Q: What does PBE+D3(BJ) give for W$_4$Se$_5$Te$_3$ (P3m1)?
A: The directionally averaged hole effective mass (harmonic mean) is 1.140 m_e.

Task: estimate the PBEsol result for Cd$_4$Be$_2$S$_3$Se$_3$ (P3m1).
Answer: directionally averaged hole effective mass (harmonic mean) 0.392 m_e

Task: estimate the PBEsol result for SnSi$_4$Ge$_5$ (I$\bar{4}$) (ε_[001] = +0.8%, uniaxial).
Answer: directionally averaged hole effective mass (harmonic mean) 0.120 m_e, strain energy per atom 0.423 meV per atom and uniaxial stress σ (positive in tension) 0.784 GPa

Q: What does PBE give for BSbO$_4$ (P3$_1$21) (remark: doubtful)?
A: The directionally averaged hole effective mass (harmonic mean) is 3.076 m_e.

Q: What does GLLB-SC give for ZrSn$_2$S$_3$Se$_3$ (Cm)?
A: The directionally averaged hole effective mass (harmonic mean) is 0.459 m_e.

Q: What does PBE give for HfSi$_4$C$_5$ (Cm)?
A: The directionally averaged hole effective mass (harmonic mean) is 0.946 m_e.

Q: What does PBEsol give for InGa$_5$Al$_2$As$_8$ (Cm)?
A: The directionally averaged hole effective mass (harmonic mean) is 0.096 m_e.

Q: What does PBE give for Li$_2$ScSbS$_4$ (C2/m)?
A: The directionally averaged hole effective mass (harmonic mean) is 0.598 m_e.